Simulation summary

| Crystal | Space group | Case | Method | Remark | Surface energy γ [J m-2] |
|---|---|---|---|---|---|
| Sr2Au2Al | Fdd2 | (100) surface, 5.4 Å film | HSEsol | doubtful: it includes the strain energy of another functional's geometry | 0.79 |
| tetragonal LaCoBN (100) surface | P4/nmm | thickness t = 9.2 Å | HSEsol+SOC | doubtful: it includes the strain energy of another functional's geometry | 2.11 |
| tetragonal YZr$_2$N$_3$ (001) surface | I4/mmm | thickness t = 20.9 Å | optB86b-vdW | doubtful: it includes the strain energy of another functional's geometry | 1.89 |
| PuBi | Fm-3m | (110) surface, 6.7 Å film | PET-OMat-S (machine-learned potential) | not the ground state | 0.77 |
| tetragonal Na$_2$CdGeO$_4$ (100) surface | I-4 | thickness t = 12.8 Å | hybrid DFT (HSE06) | doubtful: it includes the strain energy of another functional's geometry | 0.96 |
| rhombohedral TiNbMo$_4$Ru$_2$ (11-20) surface | R-3m | thickness t = 8.8 Å | r2SCAN+D3(BJ)-ATM | doubtful: it includes the strain energy of another functional's geometry | 2.78 |
| imiterite (Ag$_2$HgS$_2$) | - | (010) face, thickness t = 3.9 Å | r2SCAN+SOC | doubtful: it includes the strain energy of another functional's geometry | 0.54 |
| hexagonal CaNbB$_4$ (11-20) surface | P6/mmm | thickness t = 6.2 Å | DFT (LDA) | doubtful: it includes the strain energy of another functional's geometry | 3.18 |
| rhombohedral Co$_2$PdNi$_5$ (11-20) surface | R3m | thickness t = 3.8 Å | EAM (force field) | - | 2.02 |
| orthorhombic lanthanum monogermanide (100) surface | Cmcm | thickness t = 11.3 Å | DFT (r2SCAN) | - | 1.31 |
| orthorhombic IrAsTe (100) surface | Pmn2$_1$ | thickness t = 17.7 Å | DFT (r2SCAN) | - | 1.40 |
| rhombohedral MnIr$_2$Al$_4$ (0001) surface | R-3m | thickness t = 13.4 Å | DFT-PBEsol | - | 1.78 |
| RuPt | R-3m | (10-11) surface, 9.3 Å film | DFT-PBEsol | - | 2.58 |
| tetragonal MgPtIn (100) surface | I4mm | thickness t = 12.1 Å | DFT (LDA) | doubtful: it includes the strain energy of another functional's geometry | 1.37 |
| AgCu3 | P4/mmm | (110) surface, 11.4 Å film | BEEF-vdW | doubtful: it includes the strain energy of another functional's geometry | 1.08 |
| InGaAl3Sb5 | R3m, rhombohedral | (11-20) slab, 4.4 Å film | DFT-PBEsol | - | 0.47 |
| monoclinic YSc$_5$S$_6$ (010) surface | C2/m | thickness t = 16.5 Å | DFT (LDA) | doubtful: it includes the strain energy of another functional's geometry | 1.24 |
| tetragonal Ti$_2$Co$_2$Cu (100) surface | P4/mbm | thickness t = 10.0 Å | vdW-DF-cx | doubtful: it includes the strain energy of another functional's geometry | 2.77 |
| Mg2La8In | C2/m | (001) surface, 15.2 Å film | hybrid DFT (HSE06) | doubtful: it includes the strain energy of another functional's geometry | 0.92 |
| tetragonal Nb$_4$WMo$_5$ (110) surface | P4/mmm | thickness t = 9.0 Å | r2SCAN+SOC | doubtful: it includes the strain energy of another functional's geometry | 2.81 |
| tetragonal Ag$_5$Cu (110) surface | P4/mmm | thickness t = 4.0 Å | EAM (force field) | - | 1.07 |
| Sc3GeTe2 | C2/c | (010) surface, 12.0 Å film | PET-OMat-S (machine-learned potential) | - | 1.19 |
| orthorhombic MgZr$_2$N$_3$ (001) surface | Pnma | thickness t = 9.5 Å | hybrid DFT (HSE06) | doubtful: it includes the strain energy of another functional's geometry | 2.53 |
| tetragonal TbAgTe$_2$ (100) surface | P-42$_1$m | thickness t = 3.5 Å | DFT (LDA) | not the ground state; doubtful: it includes the strain energy of another functional's geometry | 0.78 |
| orthorhombic ScTe$_2$ (001) surface | Immm | thickness t = 13.5 Å | PET-OMAD-S (machine-learned potential) | - | 1.26 |
| NiAs-type magnesium selenide (10-10) surface | - | thickness t = 10.0 Å | BEEF-vdW | - | 0.67 |
| SnHg3S4 | I-42m | (100) surface, 9.0 Å film | DFT-PBEsol | - | 0.37 |
| tetragonal CuInSn (101) surface | P4$_2$/mmc | thickness t = 10.9 Å | r2SCAN+SOC | doubtful: it includes the strain energy of another functional's geometry | 0.63 |
| monoclinic La$_2$Ni (110) surface | C2/m | thickness t = 14.0 Å | hybrid DFT (HSE06) | doubtful: it includes the strain energy of another functional's geometry | 0.79 |
| orthorhombic K$_2$PdF$_3$Br (010) surface | Amm2 | thickness t = 14.8 Å | DFT (r2SCAN) | - | 0.41 |
| orthorhombic LaPdIn$_2$ (001) surface | Cmcm | thickness t = 7.5 Å | DFT-PBEsol | - | 1.19 |
| Li2IrSi3 | P63/mmc | (10-10) surface, 12.9 Å film | DFT-PBEsol | - | 1.06 |